Simulation summary

Calculations on B₄AlSbP₂As₂ (Imm2) with PBEsol yield a ΔHf of 0.0 eV per atom.
With r2SCAN, we obtain for silicon at the aluminum position (Si_Al) (site 1 of 4) in Ga₄Al₄N₇P (Pm) (1-in-8 replacement) a length of lattice vector a of 5.594 Å, a unit cell dimension b of 3.225 Å, a unit-cell parameter c of 10.63 Å, an average bond length at the dopant site (3 nearest neighbors) of 1.798 Å and a volume change per atom of 0.415 %.
With PET-OMat-S (machine-learned potential), we obtain for Zr₃FeCu (C2/m) (remark: doubtful) an incompressibility of 101 GPa.
Calculations on Hf₄Fe₂PdPtSb₄ (I4̄) with r2SCAN+rVV10 yield a cell volume per atom of 20 Å^3/atom.